{"compound": "YAl3N4", "space_group": "Cm", "system": "Si on Y's site, an ordered alloy, with the pure elements as reservoirs", "method": "HSE06", "remark": "a hybrid suits this metal reservoir poorly; not checked against measurements", "formation energy with the Fermi level at midgap [eV]": -1.51, "q minimizing the formation energy E_f(q) at EF = Eg/2 above the VBM [e]": 1, "formation energy E_f of the defect with charge +1 for a Fermi level at the top of the valence band [eV]": -3.38}
{"compound": "cubic SrTiO3", "space_group": "Pm-3m", "system": "W on Ti's site, with the pure elements as reservoirs", "method": "HSE06", "remark": "a hybrid suits this metal reservoir poorly; not checked against measurements", "formation energy with the Fermi level at midgap [eV]": 1.07, "q minimizing the formation energy E_f(q) at EF = Eg/2 above the VBM [e]": 2, "formation energy E_f of the defect with charge +2 for a Fermi level at the top of the valence band [eV]": -2.26}
{"compound": "polar orthorhombic ZrO₂", "system": "vanadium-on-Zr substitution, μi = μi(pure element) for every species", "method": "HSE06", "remark": "a hybrid suits this metal reservoir poorly; not checked against measurements", "formation energy with the Fermi level at midgap [eV]": 3.56, "q minimizing the formation energy E_f(q) at EF = Eg/2 above the VBM [e]": -1, "formation energy E_f of the defect with charge +1 for a Fermi level at the top of the valence band [eV]": 1.89, "formation energy E_f of the defect with charge 0 for a Fermi level at the top of the valence band [eV]": 3.75, "formation energy E_f of the defect with charge -1 for a Fermi level at the top of the valence band [eV]": 6.33, "formation energy E_f of the defect with charge -2 for a Fermi level at the top of the valence band [eV]": 10.71}
{"compound": "alpha-Sb₂Te₃", "system": "Oᵢ center, μi = μi(pure element) for every species", "method": "r²SCAN+rVV10 with HSE06 band edges", "remark": "an unsure finite-size correction; a lower state may be missing; not checked against measurements", "formation energy with the Fermi level at midgap [eV]": -1.04, "q minimizing the formation energy E_f(q) at EF = Eg/2 above the VBM [e]": -2}
{"compound": "monoclinic As2Se3", "space_group": "P21/c", "system": "Br on Se's site, on the 4e site with 2 As neighbours at a mean 2.43 Å, with the pure elements as reservoirs", "method": "HSE06", "remark": "not checked against measurements", "formation energy with the Fermi level at midgap [eV]": 0.51, "q minimizing the formation energy E_f(q) at EF = Eg/2 above the VBM [e]": 1, "formation energy E_f of the defect with charge +1 for a Fermi level at the top of the valence band [eV]": -0.52, "formation energy E_f of the defect with charge 0 for a Fermi level at the top of the valence band [eV]": 0.58, "formation energy E_f of the defect with charge -1 for a Fermi level at the top of the valence band [eV]": 1.95}
{"compound": "zinc-blende BAs", "system": "Ga_B center, μi = μi(pure element) for every species", "method": "rev-vdW-DF2 with HSE06 band edges", "remark": "not checked against measurements", "formation energy with the Fermi level at midgap [eV]": 1.19, "q minimizing the formation energy E_f(q) at EF = Eg/2 above the VBM [e]": 0.00}
{"compound": "α-Si₃N₄", "system": "O_N center, substitutional on Wyckoff site 6c, surrounded by 3 silicon atoms at a mean 1.73 Å, atoms taken from and returned to the pure elements", "method": "rev-vdW-DF2 with HSE06 band edges", "remark": "not checked against measurements", "formation energy with the Fermi level at midgap [eV]": -0.70, "q minimizing the formation energy E_f(q) at EF = Eg/2 above the VBM [e]": 1}
{"compound": "3R-MoS2", "space_group": "R3m", "system": "Hf on Mo's site, with the pure elements as reservoirs", "method": "rev-vdW-DF2 with HSE06 band edges", "remark": "not checked against measurements", "formation energy with the Fermi level at midgap [eV]": -0.98, "q minimizing the formation energy E_f(q) at EF = Eg/2 above the VBM [e]": -2}
{"compound": "GaSb-I", "system": "Clᵢ center, μi = μi(pure element) for every species", "method": "r²SCAN+rVV10 with HSE06 band edges", "remark": "an unsure finite-size correction; a lower state may be missing; not converged with the cell's size; not checked against measurements", "formation energy with the Fermi level at midgap [eV]": 0.79, "q minimizing the formation energy E_f(q) at EF = Eg/2 above the VBM [e]": 1}
{"compound": "rhombohedral ZnInGaO₄", "space_group": "R3m, No. 160", "system": "Sb_In center, μi = μi(pure element) for every species", "method": "r²SCAN with HSE06 band edges", "remark": "not checked against measurements", "formation energy with the Fermi level at midgap [eV]": -0.39, "q minimizing the formation energy E_f(q) at EF = Eg/2 above the VBM [e]": 2}
{"compound": "CdI2-type HfS₂", "system": "H_S center, μi = μi(pure element) for every species", "method": "HSE06", "remark": "not checked against measurements", "formation energy with the Fermi level at midgap [eV]": 1.97, "q minimizing the formation energy E_f(q) at EF = Eg/2 above the VBM [e]": 1, "formation energy E_f of the defect with charge +1 for a Fermi level at the top of the valence band [eV]": 1.06, "formation energy E_f of the defect with charge 0 for a Fermi level at the top of the valence band [eV]": 2.78}
{"compound": "zinc-blende GeSi", "system": "Ba_Ge center, μi = μi(pure element) for every species", "method": "HSE06", "remark": "not converged with the cell's size; not checked against measurements", "formation energy with the Fermi level at midgap [eV]": 3.54, "q minimizing the formation energy E_f(q) at EF = Eg/2 above the VBM [e]": -1, "formation energy E_f of the defect with charge 0 for a Fermi level at the top of the valence band [eV]": 3.59, "formation energy E_f of the defect with charge -1 for a Fermi level at the top of the valence band [eV]": 4.08, "formation energy E_f of the defect with charge -2 for a Fermi level at the top of the valence band [eV]": 4.91}
{"compound": "alpha-Al₂O₃", "space_group": "R3̄c, No. 167", "system": "As_Al center, μi = μi(pure element) for every species", "method": "HSE06", "remark": "not checked against measurements", "formation energy with the Fermi level at midgap [eV]": 7.97, "q minimizing the formation energy E_f(q) at EF = Eg/2 above the VBM [e]": 0.00, "formation energy E_f of the defect with charge +2 for a Fermi level at the top of the valence band [eV]": 0.59, "formation energy E_f of the defect with charge 0 for a Fermi level at the top of the valence band [eV]": 7.97, "formation energy E_f of the defect with charge -1 for a Fermi level at the top of the valence band [eV]": 14.03, "formation energy E_f of the defect with charge -2 for a Fermi level at the top of the valence band [eV]": 20.43}
{"compound": "zinc-blende GaP", "space_group": "F4̄3m, No. 216", "system": "vanadium-on-Ga substitution, μi = μi(pure element) for every species", "method": "rev-vdW-DF2 with HSE06 band edges", "remark": "not checked against measurements", "formation energy with the Fermi level at midgap [eV]": 1.08, "q minimizing the formation energy E_f(q) at EF = Eg/2 above the VBM [e]": 0.00}
{"compound": "α-AlF₃", "system": "Tiᵢ center, μi = μi(pure element) for every species", "method": "r²SCAN with HSE06 band edges", "remark": "a lower state may be missing; an unsure finite-size correction; not checked against measurements", "formation energy with the Fermi level at midgap [eV]": 0.56, "q minimizing the formation energy E_f(q) at EF = Eg/2 above the VBM [e]": 2}
{"compound": "zinc-blende ZnTe", "system": "Clᵢ center, μi = μi(pure element) for every species", "method": "rev-vdW-DF2 with HSE06 band edges", "remark": "a lower state may be missing; not checked against measurements", "formation energy with the Fermi level at midgap [eV]": 0.65, "q minimizing the formation energy E_f(q) at EF = Eg/2 above the VBM [e]": -1}